DFT-HSE06 gives Ti2AgZn (space group I4/mmm) a wavenumber of the lowest-lying optical phonon at the Brillouin zone centre (negative if imaginary) of 145.5 cm-1.

DFT-r2SCAN predicts that Rh3Ru (space group Pm-3m) (on the lattice of Rh3Co) has a wavenumber of the lowest-lying optical phonon at the Brillouin zone centre (negative if imaginary) of 186.3 cm-1.

MACE-MPA-0 (machine-learned potential) predicts that tetragonal AlZnTi₂ (space group I4/mmm, #139) has a wavenumber of the lowest-lying optical phonon at the Brillouin zone centre (negative if imaginary) of 163.1 cm-1.

PET-MAD-S 1.6 (machine-learned potential) gives AgTaNbMo3 (space group Cmm2) a wavenumber of the lowest-lying optical phonon at the Brillouin zone centre (negative if imaginary) of 35.92 cm-1.

DFT-PBEsol gives tetragonal Ga₃BP₄ (space group P-4m2, #115) (+1.5% (001) biaxial strain) a wavenumber of the lowest-lying optical phonon at the Brillouin zone centre (negative if imaginary) of 88.08 cm-1.

DFT-r2SCAN predicts that rhombohedral Zn₄CdO₅ (space group R3m, #160) (+1% (0001) biaxial strain) has a wavenumber of the lowest-lying optical phonon at the Brillouin zone centre (negative if imaginary) of 37.93 cm-1.

DFT-r2SCAN gives CrB-type nickel monoboride (-4.5% [010] uniaxial strain, lateral dimensions fixed) a wavenumber of the lowest-lying optical phonon at the Brillouin zone centre (negative if imaginary) of 232.2 cm-1.

DFT-HSE06 gives orthorhombic Ir₂TaB₄ (space group Immm, #71) a wavenumber of the lowest-lying optical phonon at the Brillouin zone centre (negative if imaginary) of 59.39 cm-1.

DFT-r2SCAN predicts that frankdicksonite (barium difluoride) (+1.6% (110) biaxial strain) has a wavenumber of the lowest-lying optical phonon at the Brillouin zone centre (negative if imaginary) of 170.9 cm-1, an average κL at room temperature of 6.014 W/(m·K) and an average κL at room temperature (isotopically pure) of 6.027 W/(m·K). In the lab, unstrained BaF2 (fluorite, Fm-3m) shows a thermal conductivity of 11 W/(m K) (single crystal, 323 K).

PET-MAD-S 1.6 (machine-learned potential) gives Pt4Pb (space group I4/m) a wavenumber of the lowest-lying optical phonon at the Brillouin zone centre (negative if imaginary) of 72.46 cm-1.

DFT-PBEsol gives rhombohedral GaAlN₂ (space group R3m, #160) a wavenumber of the lowest-lying optical phonon at the Brillouin zone centre (negative if imaginary) of 112.9 cm-1.

DFT-HSE06 predicts that triclinic TeSe₃O (space group P1, #1) (-2% (010) biaxial strain) has a wavenumber of the lowest-lying optical phonon at the Brillouin zone centre (negative if imaginary) of 33.49 cm-1.